Simulation summary

CaZrN$_2$ [P4/nmm, #129] by PET-OMat-S (machine-learned potential) -> volume 16.3 Å³/atom
Ca$_2$Co$_2$O$_5$ [Cc, #9] by PBE+U -> formation energy -2.23 eV/atom
La$_3$RhZn$_3$Sn$_2$ [P$\bar{6}$2m, #189] by PET-MAD-S 1.6 (machine-learned potential) (remark: without LO-TO splitting) -> highest zone-center phonon frequency 157 cm-1
Ti$_2$Ni$_2$In [P4/mbm, #127] by MACE-MPA-0 (machine-learned potential) -> elastic constant C44 51.99 GPa, Poisson's ratio (Hill average) 0.327, longitudinal speed of sound in a polycrystal 5.028 km/s, transverse speed of sound in a polycrystal 2.549 km/s, elastic Debye temperature 343.9 K
Ca2LaPt2PdCd3 [Amm2] by HSE06 -> volume 23.1 Å³/atom
caesium bismuth telluride [C2/m, #12], under biaxial strain of +2% in the (100) plane, other dimensions fixed by HSE06 -> mean electron effective mass 0.36 m_e
AlGaNb$_2$O$_8$ [Cm, #8], -0.5% [001] uniaxial strain by r2SCAN -> volume 12.1 Å³/atom
La$_3$NOS$_2$ [C2/m, #12] by PBEsol -> formation energy -2.43 eV/atom
ZrTi$_3$Ge$_2$ [Fmm2, #42], +2.4% [100] uniaxial strain by r2SCAN -> longest distance from Ge to its first shell of neighbours 2.765 Å, mean transverse strain -0.600 %
BaCu$_4$Se$_3$ [Cmcm, #63], under biaxial strain of +3% in the (100) plane, other dimensions fixed by SevenNet-0 (machine-learned potential) -> energy relative to the unstrained cell 11.52 meV/atom, mean in-plane stress, positive in tension 2.857 GPa
ScSbY2O6 [R3] by r2SCAN -> density 5.325 g/cm³, mean distance to the nearest neighbour 2.157 Å, lattice constant a 5.791 Å, lattice constant c 28.38 Å, mean distance from the Y site to its 6 nearest neighbours 2.294 Å
C4Br4S3 [P-1] by r2SCAN+D3(BJ) (remark: without LO-TO splitting) -> highest zone-center phonon frequency 1409 cm-1
GaSb$_4$P$_2$As$_3$ [R3m, #160] by SCAN -> density of states within about 0.2 eV of the Fermi level 0.128 states/eV per atom
Fe$_4$Pt$_2$Au$_3$ [Imm2, #44] by PET-OMat-S (machine-learned potential) -> bulk modulus 123 GPa
UNi$_2$Si$_2$ [P4/nmm, #129] by PBEsol (remark: without LO-TO splitting) -> highest zone-center phonon frequency 403 cm-1
Na$_2$SiSe$_3$ [P2$_1$/c, #14] by HSE06 -> mean distance from the Na site to its 6 nearest neighbours 3.105 Å
Ta$_2$FeIr$_3$ [Cmmm, #65] by PET-OMat-S (machine-learned potential) -> formation energy -0.55 eV/atom
antiperovskite Y$_3$SnC by r2SCAN -> lattice constant a 4.887 Å, density 5.656 g/cm³, mean distance to the nearest neighbour 2.646 Å
Si$_7$C [Pm, #6], (100) biaxial strain, ε = +1% by MS-B86bl -> density of states within about 0.2 eV of the Fermi level 0.045 states/eV per atom
Zr$_4$Nb$_4$Mo [I4/mmm, #139] by PET-OMat-S (machine-learned potential) -> formation energy 0.04 eV/atom
silicon dioxide [P6$_3$22, #182], -2.4% [11$\bar{2}$0] uniaxial strain by HSE06 -> calculated band gap 7.37 eV; vs observed: unstrained SiO2 (phase not stated): band gap 9.2 eV
Ta$_5$Pd [C2/m, #12] by r2SCAN -> density of states within about 0.2 eV of the Fermi level 0.699 states/eV per atom
LiVPO [Pmma, #51] by PBEsol -> density of states within about 0.4 eV of the Fermi level 0.614 states/eV per atom
Cs$_2$CuAuCl$_2$Br$_4$ [I4/mmm, #139] by PBEsol -> mean electron effective mass 0.28 m_e